rev-vdW-DF2 run on HfCp(NMe2)3 adsorbed on bare RuO2(110), coverage 0.85 per nm², reacted: its Hf on 3 O and 1 Ru, 2 of its N on 1 Ru, rearranged, and in the adsorbate 5 Hf-C bonds opened and 1 C-N bond formed (remark: the same calculation in r2SCAN+rVV10 missed its lab check; other products may be lower) finished: reactive adsorption energy E_ads vs. gas-phase adsorbate (more negative = stronger binding) = -4.52 eV